Simulation summary

Ga3In2N5 (space group No. 160), +1% uniaxial strain along [11-20] by PET-MAD-S 1.6 (machine-learned potential) -> strain-induced change in total energy 0.810 meV atom⁻¹, σ_uniaxial (tensile > 0) 2.021 GPa
TiSnBa2O6 (space group No. 225), -4.5% uniaxial strain along [110], other dimensions held by hybrid DFT (HSE06) -> calculated energy band gap 4.86 eV
HfLa2SrO6 (space group No. 148) by hybrid DFT (HSE06) -> volume per atom 15.8 Å3/atom
Ca3Bi3As2PS3 (space group Cm) by PET-MAD-S 1.6 (machine-learned potential) -> volume per atom 25.8 Å3/atom
rock-salt lutetium bismuthide (space group No. 225) by hybrid DFT (HSE06) -> electronic DOS in a window of about ±0.4 eV centered on the Fermi energy 0.109 states/eV per atom
rhombohedral AlBiO3, +1% biaxial strain in the (10-10) plane by DFT (PBEsol) -> calculated energy band gap 2.72 eV
MgLuNi2P2 (space group P-3m1) by DFT (PBEsol) -> bulk modulus B 111 GPa
Ge3Si4C3 (space group No. 160), +3% uniaxial strain along [11-20] by PET-OMAD-S (machine-learned potential) -> volume per atom 15.0 Å3/atom
Mg7S3Te4 (space group No. 160) by SevenNet-0 (machine-learned potential) -> volume per atom 29.2 Å3/atom
Pb2BaTe3 (space group No. 164) by DFT (PBEsol) -> volume per atom 36.2 Å3/atom
PbS2 (space group P63mc) by QSGW -> calculated minimum direct band gap 1.123 eV
AuIn (space group Pnma), +3.6% uniaxial strain along [100] by hybrid DFT (HSE06) -> calculated energy band gap 0.00 eV; vs experiment: unstrained AuIn (phase not stated): band gap 0 eV (a metal, no gap)
AuCuCs2C4 (space group No. 123) by DFT (r2SCAN) -> bulk modulus B 31 GPa
Mo3Ba2O8 (space group No. 12) by PET-OMat-S (machine-learned potential) -> lowest q = 0 optical phonon frequency ν_opt (minus sign if imaginary) -452.0 cm-1
InGa2Al3N6 (space group P3m1) by DFT (PBEsol) -> formation energy per atom -0.91 eV per atom
RbKC2O2 (space group Cmcm), -1.5% uniaxial strain along [010] by DFT (LDA) -> calculated energy band gap 1.97 eV
VNbY2O8 (space group No. 119) by DD-RSH-CAM -> calculated minimum direct band gap 6.603 eV
SrRb2F2I2 (space group No. 139) by DFT (r2SCAN) -> lowest q = 0 optical phonon frequency ν_opt (minus sign if imaginary) 30.38 cm-1
NaAc2RuSe6 (space group Fm-3m) by PET-OMat-S (machine-learned potential) (remark: not the ground state; without LO-TO splitting) -> highest-frequency Γ mode without LO–TO splitting 304 cm-1
Mg2Ba2Sb3 (space group No. 12), +1% uniaxial strain along [001] by DFT (PBEsol) -> volume per atom 33.5 Å3/atom
C2H12F6N6Ti (space group No. 12) by SevenNet-0+D3(BJ) (machine-learned potential) (remark: without LO-TO splitting) -> highest-frequency Γ mode without LO–TO splitting 3456 cm-1
Ge2Sn3ZnO6 (space group No. 99), at 1 GPa by evGW@r2SCAN -> calculated minimum direct band gap 1.885 eV
InC4O2F2 (space group No. 2) by DFT (PBEsol) -> formation energy per atom -0.81 eV per atom
K4SnPb3Br12 (space group I4/m) by MACE-MPA-0+D3(BJ) (machine-learned potential) -> formation energy per atom -1.48 eV per atom